DFT results

SrNi2Ge2 (I4/mmm), (101) surface, 7.7 Å film | DFT-PBEsol | surface energy σ: 1.1 J m⁻²
In2AlAs3 (I-4m2), (100) surface, 4.2 Å film | DFT (r2SCAN) | conduction band minimum below the vacuum level: 3.5 eV
orthorhombic TiTaSi4 (Amm2), (010) facet, 7.1 Å film | DFT-PBE (remark: doubtful: it includes the strain energy of another functional's geometry) | surface energy σ: 1.7 J m⁻²
rhombohedral alite (Ca3SiO5), Na(Ca) center (site 3 of 3), 1 in 9 | DFT-PBE | calculated largest spacing between adjacent energy levels near the Fermi level: 3.068 eV | calculated energy gap between occupied and unoccupied states: 0.639 eV
cubic AgSe (F-43m), Cd(Ag) center, 1 in 16 | r²SCAN+D3(BJ) | substitution energy: -1.5 eV
monoclinic Na9Sb2P (C2/m), Ge(Sb) center, 1 in 4 | hybrid DFT (HSE06) (remark: doubtful) | M_tot per cell: 1 μ_B
WC-type MoP, (11-20) facet, 9.6 Å film | WC | electronic DOS in a window of about ±0.2 eV centered on the Fermi energy: 0.884 states/eV per atom
BiSbTe3, neutral Bi(Sb) center in a sheet, 20-atom cell | HSE06@PBE | conduction band minimum below the vacuum level: 4.2 eV
B2 RuAl (Pm-3m), (110) surface, 10.5 Å film | DFT (r2SCAN) | workfunction: 4.8 eV
pyrite-type PdSe2, As(Se) center, 12.5% As | DFT-PBEsol | electronic DOS in a window of about ±0.4 eV centered on the Fermi energy: 0.530 states/eV per atom
Y2O3 (R-3c), (0001) surface, 7.5 Å film | HSE06@PBE | calculated energy gap: 4.3 eV [experimental value: bulk Y2O3 (cubic, Ia-3): band gap 5.6 eV]
tetragonal LaIn6 (P4/nbm) | revPBE (remark: doubtful: it includes the strain energy of another functional's geometry) | enthalpy of formation: -0.2 eV/atom
rhombohedral ordered AlP0.25As0.25Sb0.5 (R3m), neutral V(As) center, 32-atom cell, from the pure elements | DFT-PBE | E_f: 3.6 eV
rock salt HfN (Fm-3m), (001) facet, 13.6 Å film | DFT-PBE | ⟨dNN⟩: 2.214 Å | film thickness (nucleus to nucleus): 11.47 Å | minimum nearest-neighbour distance: 2.122 Å
covellite CuS, Br(S) center (4-fold site), 16.7% Br | revTPSS (remark: doubtful) | electronic DOS in a window of about ±0.4 eV centered on the Fermi energy: 0.547 states/eV per atom
tetragonal NbP (I41md), (110) facet, 5.9 Å film | DFT-PBE | surface energy σ: 2.2 J m⁻²